First-principles data

1. the aqueous cleavage of the Si-Si bond of Si(OH)-Si under the dimer of a nine-atom cage cut from Si(100) and capped with H (a cluster model of silicon) by OH⁻, 3 further explicit waters, etchant at 1 mol/L, associative path: r2SCAN-D4/SMD//B3LYP-D4 (remark: this method missed its lab check) G(reactant complex) − G(separated reactants) at 25 °C -23.1 kJ mol⁻¹, free energy of TS1 (Si–O formation with H transfer) relative to the isolated reactants at 25 °C 33.9 kJ mol⁻¹, Gibbs free energy at 25 °C of adduct intermediate Int1 referenced to the infinitely separated reactants 3.1 kJ mol⁻¹, ΔG(TS2, Si–Si cleavage) vs. separated reactants at 25 °C 13.6 kJ mol⁻¹, ΔG(IM2) relative to isolated reactants (bond cleaved, new group on central atom, T = 25 °C) -13.5 kJ mol⁻¹, TS3 free energy referenced to the free reactants (H transfer, 25 °C) -12.7 kJ mol⁻¹
2. vacancy-compensated La-doped Pca2₁ Hf0.5Zr0.5O2, La on 6.25% of cation sites and vacancies on 1.56% of O sites, clamped to the polar phase's (001) plane at -1% biaxial strain, in its own lowest orientation, one quasi-random Hf15Zr15La2O63 cell: r2SCAN+rVV10 (remark: not checked against measurements) calculated E_g (counting any defect levels) 3.99 eV
3. SiH2(CH3)2 adsorbed on the Co(0001) surface: optB88-vdW//rev-vdW-DF2 (remark: the same calculation in rev-vdW-DF2 missed its lab check on binding energies; some starts fell apart, so it may be short-lived) free energy of adsorption with harmonic vibrational contributions at 200 °C and 10 Pa 0.68 eV, free energy of adsorption with harmonic vibrational contributions at 300 °C and 10 Pa 0.89 eV, free energy of adsorption with harmonic vibrational contributions at 400 °C and 10 Pa 1.10 eV
4. gaseous SbOCl, name: chlorooxoantimony: ωB97M-V//ωB97X-D3(BJ) Sb(5p) character of the attached electron's orbital at the anion's equilibrium geometry 70 %, O(2p) character of the attached electron's orbital at the anion's equilibrium geometry 22 %, Cl(3p) character of the attached electron's orbital at the anion's equilibrium geometry 4 %, r_rms (added-electron orbital, anion at its optimized geometry) 1.9 Å
5. first-order saddle point on the gas-phase potential energy surface for Si(CH3)3(OCH3) + cyclo[CH2SiH2CH2SiH2] → Si(CH3)3(CH2SiH2CH2SiH2OCH3), singlet path; second reactant: a molecular model of a carbosilane ring of two Si; surface modeled: a low-k organosilicate: ωB97X-D3(BJ) modulus of the imaginary frequency ω‡ 235 cm^-1, Hirshfeld fragment charge (first reactant) 0.19 e
6. gaseous InHMeCl⁻, doublet, anion of: chlorohydrido(methyl)indium: ωB97X-D3(BJ) In partial atomic charge (Hirshfeld) 0.04 e, net Hirshfeld charge on the single-atom hydrogen ligand of the central indium -0.22 e, Hirshfeld charge of the methyl ligand -0.33 e, Cl partial atomic charge (Hirshfeld) -0.49 e, integrated spin density on the In atom (Hirshfeld partitioning) 0.75, Hirshfeld spin population of the monatomic H ligand on the central In 0.09
7. amorphous InGaZnO4 surface with an OH density of 6.9 nm⁻², MoO2Cl2 adsorbed on a full inhibitor layer of butanethiol (bound by BuSH + OH* → C4H9S* + H2O; 5.2 per nm²), less one molecule per cell,, 1.16 nm² cell: transition-state theory on r2SCAN+rVV10 (remark: not checked against measurements; one patch of a glass that a learned potential made; the slab has a lower form; with estimated vibrations) Arrhenius desorption activation energy of the intact molecule at 400 °C 0.57 eV, log10 of the attempt frequency for molecular desorption in s⁻¹ at 400 °C 17.0, log10 k_des (k_des in s⁻¹) for desorption of the intact molecule at 250 °C 11.5, log10 k_des (k_des in s⁻¹) for desorption of the intact molecule at 400 °C 12.7
8. amorphous Si3N4, surface groups: 4.3 NH2/nm² + 4.3 NH/nm², reaction N-H* + MoCl5 → N-MoCl4* + HCl at a full inhibitor layer of acetic acid (bound by AcOH + NH2* → C2H3O2* + NH3; 4.3 per nm²), less one molecule per cell,, 1.16 nm² cell: r2SCAN+rVV10 (remark: not checked against measurements; its edge-sharing tetrahedra may be unusually reactive; one patch of a glass that a learned potential made; the by-product is still bonded; the slab has a lower form) reaction energy to the intermediate prior to byproduct loss, referenced to infinitely separated reactants -1.32 eV
9. otherwise H-covered Si(001)-(2×1) with SB steps (rebonded), reaction AsCl3(g) → AsCl2* + Cl* (dissociative adsorption) at two neighbouring rebonded atoms at a step's foot (bare Si and bare Si), 4.73 nm² cell: HSE06-D3(BJ)//r2SCAN+rVV10 (remark: not checked against measurements) E_ads before reaction (negative = bound) -1.72 eV, reaction energy relative to the separated reactants -3.53 eV
10. gaseous Zn(OtBu)2, name: bis(tert-butoxo)zinc: PBE0-D3(BJ)//ωB97X-D3(BJ) (remark: not checked against measurements) ionisation energy (vertical) 8.93 eV, adiabatic ionization energy (AIE) 8.72 eV, EA_adiab 0.47 eV, vertical electron detachment energy of the anion 1.73 eV
11. pre-reaction complex of the gas-phase silylation RuCl2(CO)3 + SiH4 → Ru(SiH3)Cl(CO)3 + HCl, singlet: ωB97X-D3(BJ) H-Cl bond distance (bond that forms during the reaction) 2.94 Å, H-Cl Mayer bond order (bond formed by the reaction) 0.00
12. a (001) superlattice of rock-salt MgO and CaO, 3 and 1 cation planes in turn, stress-free, space group P4/mmm, pseudocubic axes a ≤ b: DFT-PBEsol (remark: not checked against measurements) cell parameter a 4.412 Å, lattice parameter b 4.412 Å, lattice parameter c 4.346 Å, V_f.u. 21.15 Å³
13. PH3* → PH2* + H* step on the Si-terminated IrSi(011) slab (axes b < a < c): optB88-vdW//rev-vdW-DF2 (remark: not checked against measurements) reaction energy for separately adsorbed reactants and products -0.50 eV
14. 3-atom Ir cluster on the bare GaN(10-10) surface, lowest form found, unreacted with the surface: rev-vdW-DF2 (remark: the same calculation in r2SCAN+rVV10 missed its lab check) energy gain per atom on clustering of isolated adatoms (positive if clustering is favourable) 1.45 eV, binding energy of one atom to the rest of the adsorbed cluster, relative to an isolated adatom (positive if bound) 2.18 eV, E_form per atom (vs. bulk metal) 2.30 eV, E_b/n relative to isolated gas-phase atoms (positive = bound) 5.41 eV
15. Si2Cl6 on AlN(0001), top Al atoms three-quarters NH2-terminated and one-quarter NH3-terminated, coverage 1.00 per nm², reacted: split into Si2NH2Cl5 (with NH2 from the surface, unbound) and Cl (on Al), 1 Si-Cl bond opened: ωB97M-V//r2SCAN+rVV10 (remark: not checked against measurements; the slab has an unscreened polarization field; other products may be lower) reactive adsorption energy relative to the gas-phase molecule (negative = exothermic) -1.59 eV
16. Cu3Al in Pmmn, randomly located copper vacancy defects (V_Cu), 6.2 per 100 lattice sites, or 8% of the Cu sites: DFT-PBEsol (remark: a cell changed shape, which a film might not allow) density of states at the Fermi level 0.28 states/(eV atom)